First-principles data

At the r²SCAN level, SnPb₃STe₃ (R3m, #160) shows a volume of 32.0 Å³/atom.

According to SevenNet-0 (machine-learned potential), RhNiRu (I4mm, #107) has a volume of 12.9 Å³/atom.

According to r²SCAN, ZrLaSbO₆ (P312, #149) has a volume of 14.5 Å³/atom.

At the PET-OMat-S (machine-learned potential) level, Be5Pt (F-43m) (-2.4% biaxial strain in the (001) plane) shows a volume of 8.5 Å³/atom.

At the vdW-DF3-opt1 level, Mg₂CaP₂ (P3̄m1, #164) shows a volume of 21.1 Å³/atom.

At the GFN1-xTB (tight binding) level, GaB₃PAs₃ (Cm, #8) shows a volume of 15.2 Å³/atom.

At the GGA-PBEsol level, Nb2Ta (C2/m) (+0.5% uniaxial strain along [100]) (remark: doubtful: it relaxed to a cell whose proportions differ from the given one's by over 8%) shows a volume of 17.6 Å³/atom.

At the r²SCAN+SOC level, VBaN₃ (Cmcm, #63) (at a pressure of 16 GPa) shows a volume of 13.7 Å³/atom.